2H-SiC (P63mc) / RPBE / hole mass (harmonic mean over directions): 0.680 m_e [experimental value: SiC (6H, P63mc): hole mass 1 m_e (p-type, Hall measurements)]
alpha-MoB$_2$ (P6/mmm) / DFT (PBE) / lowest optical phonon at the zone centre (negative if imaginary): 285.8 cm⁻¹
CsCl-type MgPd (Pm$\bar{3}$m), (001) biaxial strain, ε = +1% / MS2 / theoretical band gap: 0.00 eV
MgCN2 (R-3m) / PET-OMAD-S (machine-learned potential) / elastic constant C11: 145.9 GPa / elastic constant C12: 47.13 GPa / elastic constant C13: 63.03 GPa / elastic constant C33: 369.4 GPa / elastic constant C44: -2.93 GPa